{"formula": "amorphous In-Ga mixed oxide with a molar In-to-Ga ratio of 1:5", "case": "O atom (neighbours Ga at 1.88 Å (which has 4 O), Ga at 1.91 Å (4 O), In at 2.14 Å (5 O)), pristine structure from quench run 8, 1 eV line broadening, absolute energy scale set by the measured peak of ZnO", "xc": "r2SCAN with half a core hole", "remark": "such values missed their lab check; a learned potential made the glass", "onset energy of the oxygen K-edge NEXAFS spectrum at the 0.25 Mb level [eV]": 532.51, "centre of gravity of the oxygen K-edge X-ray absorption spectrum over 528–548 eV [eV]": 538.80, "X-ray absorption peak energy E_p (O K edge, 1st of 2 peaks) [eV]": 534.9, "O K-edge absorption peak energy (2nd of 2 peaks) [eV]": 538.2}